DFT results

Na₂NiH₄ [I4/mmm]
functional: DFT-r2SCAN
average DOS within approximately ±0.4 eV of the Fermi level: 0.152 states/eV per atom